HSE06 on r²SCAN geometries run on SnO₂ (P4₂/mnm), rutile-type, pulled along [001] with all other stress components at zero (remark: the same calculation in r2SCAN missed its lab check; in r2SCAN an instability sets in before the peak) finished: ideal tensile strength estimated at the r2SCAN peak strain = 36.6 GPa
RPBE run on WC (P6̄m2), WC-type crystal, [0001] tensile test, cell otherwise free to relax (remark: the same calculation in r2SCAN missed its lab check; in r2SCAN an instability sets in before the peak) finished: ideal tensile strength (ITS, first local maximum in true stress) = 100.9 GPa
r2SCAN run on HfC (Fm3̄m), under uniaxial tension along [111], all other stress components relaxed (remark: this method missed its lab check; in r2SCAN an instability sets in before the peak) finished: ideal tensile strength (ITS, first local maximum in true stress) = 87.2 GPa, σ_ideal/E = 0.193
RPBE run on Rh (Fm3̄m), relaxed [111] tensile loading at a fixed hydrostatic pressure of 4 GPa, with the pressurized crystal as the stress and strain reference (remark: not checked against measurements; in r2SCAN an instability sets in before the peak) finished: ideal tensile strength (ITS, first local maximum in true stress) = 38.0 GPa, engineering tensile strain at peak stress = 22.5 %
PBEsol run on Ru solute occupying a host-atom site in the Σ5 (210)/[001] symmetric tilt GB of fcc Cu, coverage of 1 Ru per 0.14 nm² of grain boundary, strained in tension perpendicular to the boundary at 0 K without Poisson contraction, 30-site bicrystal supercell with a smallest lateral dimension of 3.6 Å and boundaries separated by 12 Å (remark: not checked against measurements; usually a few % past an instability) finished: theoretical tensile strength from the maximum of the normal stress–strain curve = 23.3 GPa
PBEsol run on Hf (P6₃/mmc), under uniaxial tension along [101̄0], all other stress components relaxed (remark: the same calculation in r2SCAN missed its lab check; in r2SCAN an instability sets in before the peak) finished: ideal tensile strength (ITS, first local maximum in true stress) = 12.8 GPa
PBEsol run on InP (F4̄3m), ordered substitutional alloy with Al occupying 1/8 of the In sites, neutral In₇AlP₈ supercell, space group F4̄3m, uniaxial tension along [111], all other stress components relaxed (remark: not checked against measurements; earlier instabilities weren't tested) finished: ideal tensile strength (ITS, first local maximum in true stress) = 12.9 GPa, engineering tensile strain at peak stress = 17.5 %, change in ideal tensile strength relative to the pure host = 3.3 %
r²SCAN+rVV10 run on GaS (P6₃/mmc), isostructural with β-GaS, [0001] tensile strain under uniaxial stress conditions (remark: this method missed its lab check; the structure may change to another form before the highest stress) finished: ideal tensile strength (ITS, first local maximum in true stress) = 1.18 GPa, σ_ideal/E = 0.028